AlGaO₃ (space group #160), biaxially strained by +1% in the (0001) plane, cell otherwise fixed by r²SCAN+D3(BJ) -> mean electron mass 0.33 electron masses
antifluorite Li₂O, biaxial ε_∥ = -2%, (001) plane by mBJ -> mean electron mass 0.58 electron masses
GaBP2 (space group P-4m2) by GGA-PBE -> mean electron mass 0.25 electron masses
NaNCO (space group R3m), +2% biaxial strain in the (0001) plane by optB88-vdW -> mean electron mass 0.65 electron masses
rocksalt MgO, biaxial ε_∥ = -3.6%, (111) plane by GGA-PBE -> mean electron mass 0.35 electron masses
wurtzite AlP by GGA-PBE -> mean electron mass 0.32 electron masses
LiNO₃ (space group #167) by GLLB-SC (remark: doubtful) -> mean electron mass 2.55 electron masses
Al4As3Sb (space group I-42m) by DFT-LDA -> mean electron mass 0.20 electron masses